Task: estimate the r²SCAN result for Ca5VP4 (space group #12).
Answer: formation energy -1.21 eV/atom

Task: estimate the r2SCAN+rVV10 result for YBC (space group #63).
Answer: net magnetic moment 0.00 μB/atom

Q: What does r2SCAN+U give for LiAlV2O4 (space group #10)?
A: The largest atomic moment is 2.15 μB, the magnetisation is 0.00 T and the lead of parallel spins over the best other order is -372 meV per magnetic atom.

Q: What does the learned potential PET-OMATPES, at its own relaxed structure and not DFT's give for FeSi3 (space group #2)?
A: The volume in a learned potential, at its own relaxed structure is 14.19 Å³ per atom, the formation energy in a learned potential, at its own relaxed structures is -0.031 eV per atom and the energy above rivals in a learned potential, at its own relaxed structures is 165 meV per atom.

Task: estimate the PBEsol+U+V result for V6(PO4)4(OH)3F (space group #1) (element: V).
Answer: mean U by linear response 6.39 eV, mean V to the ligands by linear response 1.23 eV and d share of the valence-band top by PBEsol+U+V 72 %

Task: estimate the the RPA on formation and cohesion (on r2SCAN's orbitals) result for YCoSi2 (space group #11).
Answer: cohesive energy by the RPA 5.07 eV per atom

Q: What does r²SCAN give for Sc3O4 (space group P21/c)?
A: The largest atomic moment is 0.06 μB, the magnetisation is 0.00 T and the lead of parallel spins over the best other order is 8 meV per magnetic atom.

Q: What does r²SCAN give for BaIn2Ge2As2 (space group #166)?
A: The bulk modulus is 52 GPa.

Q: What does r²SCAN give for Be2Mo2BN5 (space group R3m)?
A: The bulk modulus is 304 GPa.

Task: estimate the r2SCAN+U+rVV10 result for NiSbO(PO4) (space group #2).
Answer: formation energy -1.93 eV/atom

Task: estimate the HSE06 result for W2Si2O7 (space group C2/m).
Answer: calculated least direct gap 3.00 eV, density 7.05 g/cm³ and energy above competing phases 324 meV/atom

Task: estimate the r2SCAN+rVV10 result for HfSnO4 (space group #29).
Answer: volume 12.0 Å³/atom